{"compound": "a-InGaZnO (In:Ga:Zn = 2:1:1)", "system": "O atom (bonded to 2 In and 2 Zn; 2.95 Å from the defect) at interstitial H (charge -1; as a hydroxyl; nearest metals Ga at 2.3 Å, Ga at 2.4 Å, Zn at 2.6 Å, Zn at 2.6 Å and Zn at 2.6 Å)", "method": "LAK on r2SCAN geometries", "remark": "such values missed their lab check; a learned potential made the glass; it may ionize in a larger cell; metals trap two of the electrons, and in HSE06 such forms are almost never as stable as charge +1", "quadrupole coupling C_Q of ¹⁷O [MHz]": -1.47}
{"compound": "a-GaZnO (Ga:Zn = 2:1)", "system": "O atom (neighbours Ga at 1.90 Å (which has 5 O), Ga at 1.91 Å (3 O), Zn at 1.95 Å (4 O); 2.38 Å from the defect) at an O vacancy holding one H (charge -1; as H on metal; the missing O was bonded to 2 Ga and 1 Zn; nearest metals Ga at 1.4 Å, Zn at 1.5 Å, Ga at 2.1 Å, Zn at 3.1 Å and Ga at 3.3 Å)", "method": "LAK on r2SCAN geometries", "remark": "such values missed their lab check; a learned potential made the glass; metals trap two of the electrons, and in HSE06 such forms are almost never as stable as charge +1", "quadrupole coupling C_Q of ¹⁷O [MHz]": 5.77, "field-gradient asymmetry η": 0.09}
{"compound": "a-InGaZnO4 obtained at a quenching rate of 3 K ps⁻¹", "system": "O atom (bonded to 1 In and 2 Ga; 3.52 Å from the defect) at interstitial H (charge +1; as a hydroxyl; nearest metals Ga at 2.3 Å, In at 2.5 Å, In at 2.8 Å, In at 3.1 Å and Zn at 3.2 Å)", "method": "LAK on r2SCAN geometries", "remark": "such values missed their lab check; a learned potential made the glass", "quadrupole coupling C_Q of ¹⁷O [MHz]": 4.59}
{"compound": "a-InGaO (In:Ga = 1:1)", "system": "O atom (bonded to 1 In and 2 Ga; 2.96 Å from the defect) at an O vacancy holding two H (charge +2; as one H on metal and a hydroxyl; the missing O was bonded to 1 In and 2 Ga; nearest metals Ga at 1.6 Å, In at 2.1 Å, Ga at 2.7 Å, Ga at 3.0 Å and In at 3.2 Å)", "method": "LAK on r2SCAN geometries", "remark": "such values missed their lab check; a learned potential made the glass", "quadrupole coupling C_Q of ¹⁷O [MHz]": 3.10}